TiAlN2 (I41/amd), Br trapped at a vacancy of N, Br surrounded by 3 Al, 3 Ti and 10 N by RPBE on rescaled r²SCAN geometries (remark: not checked against measurements; the small cell strains the interstitial, raising its energy) -> binding energy of interstitial Br to the vacancy (positive if they attract, without zero-point energy) 5.50 eV, binding energy of interstitial Br to the vacancy (positive if they attract, with zero-point energy from r2SCAN) 5.50 eV